First-principles data

baddeleyite-type hafnium oxide, Rh on the Hf site, net spin 1 μB at charge -2 and 0 μB at charge -3, in a metastable form at charge -2 / DD-r²SCAN (remark: such values missed their lab check) / vertical emission energy if radiative (electron capture at charge -2): 0.85 eV / vertical photoionization energy (electron release from charge -3): 2.79 eV
β-Si3N4 (P63/m), interstitial H, net spin 1 μB at charge 0 and 0 μB at charge -1, in a metastable form at charge -1 / HSE06 (remark: one charge is never the lowest (negative U); such energies were too low in their lab check) / vertical emission energy if radiative (electron capture at charge 0): 1.36 eV / vertical photoionization energy (electron release from charge -1): 5.02 eV / vertical emission energy if radiative (hole capture at charge -1): 0.75 eV / vertical photoionization energy (hole release from charge 0): 4.41 eV
diamond cubic silicon (Fd-3m, cubic), complex of interstitial H and substitutional Se, net spin 0 μB at charge +1 and 1 μB at charge 0 / r2SCAN (remark: depends on the cell's size; such energies were too low in their lab check) / vertical emission energy if radiative (hole capture at charge 0): 0.74 eV
quartz (silica) (P3221, trigonal), complex of interstitial H and interstitial F, net spin 1 μB at charge +1 and 0 μB at charge 0, in a metastable form at charge 0 / HSE06 (remark: such energies were too low in their lab check) / vertical emission energy if radiative (electron capture at charge +1): 5.27 eV / vertical photoionization energy (hole release from charge +1): 2.55 eV
wurtzite gallium nitride (P63mc, hexagonal), Sb on the N site, net spin 2 μB at charge +2 and 1 μB at charge +1 / r2SCAN (remark: the spin is unsure; such energies were too low in their lab check) / vertical emission energy if radiative (electron capture at charge +2): 1.79 eV / vertical photoionization energy (hole release from charge +2): 0.58 eV
4H-silicon carbide (P63mc, hexagonal), complex of a Si-site vacancy and P on the C site, on the hexagonal site of Si and the quasi-cubic site of C, net spin 0 μB at charge -1 and 1 μB at charge -2, in a metastable form at charge -2 / DD-r²SCAN (remark: the same atoms are lower as another defect; a lower electronic state was found; such values missed their lab check) / vertical emission energy if radiative (electron capture at charge -1): 0.29 eV / vertical photoionization energy (electron release from charge -2): 1.36 eV / vertical emission energy if radiative (hole capture at charge -2): 2.15 eV / vertical photoionization energy (hole release from charge -1): 3.21 eV
monoclinic zirconia, O-site vacancy, on the O site with 4 Zr neighbours at a mean 2.21 Å, net spin 1 μB at charge +1 and 0 μB at charge 0, in a metastable form at charge +1 / HSE06 (remark: such energies were too low in their lab check) / vertical emission energy if radiative (electron capture at charge +1): 0.71 eV / vertical photoionization energy (electron release from charge 0): 2.50 eV